[DFT (r2SCAN)] scheelite hafnium germanate, As on the Ge site (As_{Ge}), As doping level: 12.5%: calculated largest gap near E_F = 2.544 eV, calculated electronic gap between occupied and empty levels = 0.484 eV
[DFT (r2SCAN)] Pd12Ag3Ga in P4/mmm, Pt substituting for Ag (site 1 of 2), 1 in 6 (remark: doubtful): ΔE_sub = 0.0 eV
[DFT (PBEsol)] AlMn3V2 in P4/mmm, Ti on the Mn site (Ti_{Mn}) (next to 6 Mn and 8 V), 1 in every 12 substituted: lattice parameter along the a axis = 2.883 angstrom, c = 8.602 angstrom, average nearest-neighbor distance at the 14-coordinate dopant site = 2.677 angstrom, relative change in volume per atom = 1.593 %
[DFT (r2SCAN)] In3GaAl3N7 in Cm, P substituting for N (site 7 of 7), 1 in 21: lattice parameter along the a axis = 14.47 angstrom, unit-cell parameter b = 3.305 angstrom, c = 8.144 angstrom, average nearest-neighbor distance at the 4-coordinate dopant site = 2.302 angstrom, relative change in volume per atom = 2.958 %
[DFT (PBEsol)] V3CoNi2Si3 in P3m1, Ga substituting for Si (site 2 of 3), 1 in 12 (remark: doubtful: the cells may be in different spin or electronic states, so their differences needn't come from the stated change): ΔE_sub = 0.5 eV
[rev-vdW-DF2] CoNi2Sn4 in R-3m: N(E) within ~0.4 eV of E_F = 0.567 states/eV per atom
[HSE12] (11-20) Ce2N2Se surface in P-3m1, 3.9 Å thin film: calculated smallest direct gap = 2.984 eV
[SCAN] AgAuSeSiSrTe3 in P1 (remark: doubtful: it includes the strain energy of another functional's geometry): ΔH_f = -0.6 eV per atom
[optB86b-vdW] C3Nb2Ta4 in P3m1: N(E) within ~0.4 eV of E_F = 0.337 states/eV per atom
[DFT (r2SCAN)] AgCr2S4 in I4_1/amd, neutral He interstitial (He_{i}), cell size N_atoms = 28 (remark: doubtful: the cell, or its vacuum, may be too small for this result): largest displacement of a host atom = 0.802 angstrom
[DFT (r2SCAN)] Al7CoNi3Rh3 in P1, neutral antisite Ni on the Al sublattice (Ni_{Al}) (site 4 of 7), cell size N_atoms = 28: mean outward relaxation of the nearest neighbours around the defect = -0.013 angstrom, largest displacement of a host atom = 0.066 angstrom
[DFT (PBEsol)] Cu6Ni5 in C2/m: average volume per atom = 11 Å3/atom
[HSEsol] NiC4N2H8O4 in C2/m, isolated sheet, 1L nanosheet: magnetization M = 0.1 Bohr magnetons per atom
[DD-RSH-CAM] BaCa2MgSi2O8 in P-3: calculated largest gap near E_F = 8.916 eV, calculated electronic gap between occupied and empty levels = 8.916 eV
[DFT (r2SCAN)] Au3In3Sb in R-3: ΔH_f = -0.1 eV per atom
[WC] F6Li2Te in P312: conduction-band effective mass = 1.68 m_e